Computed values

ordered Mg0.625Zn0.375S0.75Se0.125Te0.125 [Cm] was studied in SCAN, where its energy relative to the composition-weighted average of Zn8S6SeTe and Mg8S6SeTe in their Cm forms equals 10.93 meV per atom.